Computed values

Calculations on PdRb2O2(010) surface (space group No. 36) (5.6 Å thin film) with r2SCAN+D3(BJ) yield a surface energy of 0.55 J m⁻².